Computed values

[r²SCAN+rVV10, without spin-orbit coupling, over all directions] wurtzite-derived cadmium germanium nitride: mean electron mass = 0.16 m_e
[r²SCAN] ScWN3 in R3c: net moment = 0.00 μB/atom
[r²SCAN+rVV10] Rb3TlO3 in P21/c: energy of formation = -1.26 eV/atom
[HSE06] Ag2InGaO4 in C2/m: computed band gap = 1.75 eV
[PBEsol] ScCdIn2 in P4/mmm: phonon-limited resistivity at 300 K = 9.8 μΩ cm
[r²SCAN+rVV10] ZnBe2Te3 in Cc: energy of formation = -0.48 eV/atom
[r²SCAN] Ru3AlSi2 in Pmma: net moment = 0.00 μB/atom
[the Boltzmann equation for a metal (on r²SCAN's electron-phonon coupling, with PBEsol's spin-orbit correction)] Ba3Pd4Sb4 in C2/m: mean free path of electrons at 300 K in r2SCAN, with any correction for spin-orbit coupling = 4.4 nm, phonon-limited resistivity at 300 K in r2SCAN, with any correction for spin-orbit coupling = 68.01 μΩ cm, resistivity at 300 K of a square wire 8 nm wide in r2SCAN, with any correction for spin-orbit coupling = 64.2 μΩ cm, Drude lifetime of the electrons at 300 K = 8.7 fs, ratio of the highest to the lowest resistivity by direction in r2SCAN, with any correction for spin-orbit coupling = 2.74, phonon-limited resistivity at 300 K along the best direction in r2SCAN, with any correction for spin-orbit coupling = 46.02 μΩ cm